DFT results

| Compound | Symmetry | System | experimental value | Method | Remark | WF [eV] |
|---|---|---|---|---|---|---|
| zinc-blende tantalum(IV) carbide | - | (1 1 0) facet, 10.2 Å thick layer | TaC (Fm-3m): work function = 3.93 eV (298 K) | r²SCAN | - | 4.05 |
| ZrSnSe4 | P2/m, No. 10 | two-dimensional crystal, 2-layer | - | optB88-vdW | - | 6.11 |
| In6Al | C2/m, No. 12 | (1 0 0) facet, 11.7 Å thick layer | - | GGA-PBE | - | 3.85 |
| VN (vanadium(III) nitride) | - | (11-20)-oriented film, ~8 Å thick, outermost V replaced by W | - | GGA-PBE | doubtful | 4.80 |
| NbMo | Cmmm, No. 65 | (0 1 0) facet, 9.2 Å thick layer | - | AM05 | - | 4.04 |
| ZrCoNiSi2 | I-4m2, No. 119 | (1 0 0) facet, 5.6 Å thick layer | - | GGA-PBEsol | - | 4.57 |
| hcp elemental ruthenium | P6_3/mmc, No. 194 | (10-10) facet, 4.7 Å thick layer | work function = 4.6 eV (single crystal, (10-10) face, recommended from several methods) | GGA-PBEsol | - | 4.97 |
| W4SeTe7 | Pm, No. 6 | two-dimensional crystal, 2-layer | - | optB86b-vdW | - | 4.47 |
| CuO (copper monoxide) | - | (101)-oriented film, ~8 Å thick, outermost O replaced by S | - | DFT-LDA | - | 5.46 |
| ScVSn2 | Pmn2_1, No. 31 | (1 0 0) facet, 6.4 Å thick layer | - | GGA-PBEsol | - | 3.77 |
| TiWNi4 | C2/m, No. 12 | (1 0 0) facet, 11.7 Å thick layer | - | GGA-PBE | - | 4.81 |
| orthorhombic cobalt monophosphide | - | (0 0 1) facet, 10.9 Å thick layer | - | GGA-PBEsol | - | 5.07 |
| MgAl2 | - | (0001)-oriented film, thickness ≈ 7 Å, indexed as {111} in the underlying cubic cell | - | rSCAN | - | 4.15 |
| Pb3Ge2Si | P3m1 | (11-20) surface, 6.8 Å film | - | GGA-PBE | - | 4.17 |
| β-LiAg | Pm-3m, No. 221 | (1 1 0) facet, 11.2 Å thick layer | - | r²SCAN | - | 3.52 |
| 2H-vanadium(IV) sulfide | - | two-dimensional crystal, 5-layer | - | DFT-LDA | doubtful | 6.17 |
| FeB-type zirconium monogermanide | - | (0 0 1) facet, 10.8 Å thick layer | - | GGA-PBE | - | 3.81 |
| TiVGe4 | F222 | (110) surface, 8.5 Å film | - | GGA-PBEsol | - | 4.10 |
| NiAl3 (nickel trialuminide) | R-3m, No. 166 | (11-20) facet, 7.1 Å thick layer | - | GGA-PBEsol | - | 4.28 |
| Sr (strontium) | Im-3m, No. 229 | (1 1 0) facet, 6.6 Å thick layer | Sr (fcc, Fm-3m): work function = 2.59 eV | GGA-PBEsol | - | 2.47 |
| TaTe4 | P4/mcc | (110) surface, 9.2 Å film | - | r²SCAN | doubtful | 4.02 |
| LaAlTe3 | I-4m2, No. 119 | (1 0 0) facet, 6.6 Å thick layer | - | GGA-PBEsol | doubtful | 4.01 |
| AgAu | P4/mmm | (101) surface, 14.1 Å film | - | GGA-PBE | - | 4.88 |
| WMoN2 | P3m1, No. 156 | (11-20) facet, 8.8 Å thick layer | - | GGA-PBEsol | - | 4.36 |
| L12 MgAg3 | Pm-3m, No. 221 | (1 1 1) facet, 9.4 Å thick layer | - | DFT-LDA | - | 4.67 |
| CaZrSi2 | Amm2 | (010) surface, 10.2 Å film | - | GGA-PBEsol | - | 3.63 |
| MoReS4 | Pm | sheet, 2 layers | - | WC | - | 4.55 |
| IrCoGeSi | P2_1, No. 4 | (1 0 0) facet, 9.2 Å thick layer | - | GGA-PBEsol | - | 4.68 |
| NbAs (niobium monoarsenide) | I4_1md, No. 109 | (1 0 0) facet, 6.9 Å thick layer | - | HSE03 | doubtful: the k-mesh, or the interpolation on it, may be too coarse | 4.64 |
| CoNiRu | Imm2, No. 44 | (0 1 0) facet, 8.8 Å thick layer | - | GGA-PBEsol | - | 5.18 |
| Ni2PAs | P-6m2, No. 187 | (11-20) facet, 8.7 Å thick layer | - | rVV10 | - | 5.15 |
| PtCoOSe | R3m, No. 160 | (11-20) facet, 9.4 Å thick layer | - | GGA-PBE | - | 4.94 |